aqueous reaction in which water, with the aid of HF, breaks the Si-F bond on post-halogen-etch silicon (modeled as the cluster Si(SiH₃)₃-F), 3 additional explicit water molecules, 1 M etchant, associative mechanism | ωB97M-V/C-PCM//B3LYP-D4 (remark: this method missed its lab check; no saddle was found, so a constrained structure stands in for it) | relative Gibbs energy of TS1 (Si-O formation, 25 °C, separated reactants taken as zero) 67.2 kJ mol⁻¹
reaction HfF₂Cl(g) + e⁻ → HfF₂⁺(g) + Cl⁻(g) + e⁻ | CCSD(T)//ωB97X-D3(BJ) (remark: not checked against measurements) | thermochemical onset at 0 K 9.24 eV
hydroxylated rutile SnO₂(110) (4.7 terminal OH nm⁻², 4.7 bridging OH nm⁻²), reaction (O)2Sn(NMe2)2* + H2O → (O)2Sn(NMe2)(OH)* + HNMe2 (co-reactant's ligand exchange; following O-H* + Sn(NMe2)4 → O-Sn(NMe2)3* + HNMe2 and then O-H* + O-Sn(NMe2)3* → (O)2Sn(NMe2)2* + HNMe2; the grafted Sn is bonded to two O of the surface), 1.29 nm² supercell | transition-state theory on rev-vdW-DF2//r²SCAN+rVV10 (remark: r2SCAN+rVV10 missed its lab check on barriers; a lower path may exist; sensitive to the slab's thickness; the products lie above the transition state; the starting fragment isn't quite the equation's) | log10[k(300 °C)/s⁻¹], starting from the adsorbed state 8.9 | log10[k(400 °C)/s⁻¹], starting from the adsorbed state 9.5
rutile titania in P4₂/mnm, #136, Cu incorporated on the Ti sublattice (Cu_Ti), charge +2, spin 5/2, about C1 symmetry, nucleus: O with 2 Ti at 1.89 to 1.99 Å and 1 Cu at 1.96 Å, 1.96 Å from the atom with the most spin, mean of 2 alike | PBEsol on HSE06 geometries (remark: a lower, rearranged state exists; not a gapped ground state in this method) | ¹⁷O isotropic hyperfine coupling constant -13.5 MHz | ¹⁷O dipolar hyperfine coupling T (A∥ = a_iso + 2T) -4.34 MHz | C_Q(¹⁷O) -4.42 MHz | N↑ − N↓ in the atom's Voronoi cell 0.167 electrons
3-atom Ir cluster on the Ru(0001) surface, energetically best mounded or standing shape | r²SCAN+rVV10 | minimum Ir-Ir interatomic distance in the cluster 2.36 Å | minimum distance to surface Ru atoms 2.41 Å | total Bader charge of the cluster -0.55 e | m_s of the cluster (Hirshfeld, net) 0.0 μB | metal–support adhesion energy of the whole cluster, with the free cluster held in its adsorbed shape (positive if bound) 9.99 eV
Ir(111), with a quarter layer of O in fcc hollows (2×2), surface Ir atom (bonded to 9 Ir, and to N of the adsorbate; 1.2 Å below the adsorbate-free surface's top heavy atom) beside intact adsorbed benzotriazole, coverage 0.98 per nm² | r²SCAN ΔSCF on r²SCAN+rVV10 geometries (remark: its lab check passed, but had no case like this) | Ir 4f7/2 BE (vs. E_F, one-point calibration to experiment) 60.63 eV | iridium 4f7/2 core-electron binding energy shift (ΔCEBE) from the same level in the substrate -0.18 eV | initial-state contribution to the substrate-referenced iridium 4f7/2 binding-energy shift -0.34 eV | Ir 4f7/2 core-level shift from the substrate line (final-state part only) 0.16 eV
Hacac/Mo(321), Hacac: acetylacetone (enol) | rev-vdW-DF2 | ΔE_ZPE,ads 0 eV | Bader charge on the adsorbate (net) -0.93 e | ΔWF on adsorption, 1.11 nm² per adsorbate -0.65 eV | largest harmonic frequency of the adsorbed species 3555 cm⁻¹
HfF₄(100), reaction Hf* + 4 F* + 3 Hhfac(g) → Hf vacancy + HfF(hfac)3(g) + 3 HF(g) at a top Hf atom (originally bonded to 6 F), 1.52 nm² supercell | ωB97M-V//r²SCAN+rVV10 (remark: r2SCAN+rVV10 missed its lab check on which materials etch) | net reaction energy per atom removed 2.92 eV
Si-O cleavage by aqueous HF/H₃PO₄ in a Si(OSiH₃)₂F-OSiH₃ cluster representing SiO₂, associative mechanism, not the lowest pathway located, 3 additional explicit waters, preformed etchant complex at 1 mol/L | r²SCAN-D4/SMD//B3LYP-D4 (remark: this method missed its lab check) | free energy of activation ΔG_act (25 °C, max. rise from reactants or any prior minimum) 57.4 kJ mol⁻¹
gas-phase dissociative electron attachment e⁻ + V(OMe)4 → V(OMe)3 + OCH3⁻ | ωB97M-V//ωB97X-D3(BJ) (remark: not checked against measurements) | thermochemical onset at 0 K 1.90 eV
IGZO in P2/m, #10, zinc–oxygen divacancy (V_Zn–V_O), cation-ordered structure, O site coordinated by 2 Ga + 2 Zn (mean distance 1.99 Å), total magnetic moment 1 μB for q = +1 and 0 μB for q = 0 | DD-r²SCAN (remark: one charge is never the lowest (negative U); such values missed their lab check) | relaxation energy in charge state +1, from the equilibrium geometry of charge state 0 1.00 eV | Huang–Rhys factor on the q = +1 potential energy surface, starting from the q = 0 structure 29 | 1D effective phonon energy ħΩ, charge +1, +1/0 CCD 30 meV | relaxation energy in charge state 0, from the equilibrium geometry of charge state +1 1.22 eV | Huang–Rhys factor on the q = 0 potential energy surface, starting from the q = +1 structure 32 | 1D effective phonon energy ħΩ, charge 0, +1/0 CCD 34 meV
hydroxylated (101) face of α-cristobalite SiO₂ with 4.9 OH nm⁻² present as single silanols, band of the bend of OH bonded to Hf and Zr (mixed with the Hf-O stretch of OH bonded to Hf and Zr; the lower in wavenumber of 2 such; one mode per cell) at the reacting site after the step Hf-O-H* + ZrCl4 → Hf-O-ZrCl3* + HCl (earlier: HfCl4 binds at O-H and loses Cl as HCl, then H2O replaces the grafted group's Cl with OH, releasing HCl (three times)), 1.6 nm² surface cell | DFT (PBEsol) (remark: such values missed their lab check in r2SCAN+rVV10; the product may have lower forms) | harmonic vibrational frequency 461 cm⁻¹